DFT results

With PBEsol ΔSCF on r2SCAN+rVV10 geometries, we obtain for a surface Ru atom (bonded to 9 Ru, and to Cl of the adsorbate; 1.2 Å below the adsorbate-free surface's top heavy atom) beside intact adsorbed SiCl4 on Ru(0001)-(2×2) with 0.25 ML of O in hcp sites (coverage 0.99 per nm²) (remark: its lab check passed, but had no case like this; at best metastable, as a reacted form is lower) a Ru 3d5/2 core-level binding energy relative to E_F (calibrated against one experimental peak) of 279.63 eV and a Ru 3d5/2 relative binding energy (substrate line set to zero) of -0.36 eV.